Simulation summary

Compound, Method, Remark, Reaction energy for dissociation at 0 K [eV]
gas-phase dissociation SiMe3(tBu)⁺ → SiMe3 + tBu⁺, ωB97M-V//ωB97X-D3(BJ), not checked against measurements, 1.97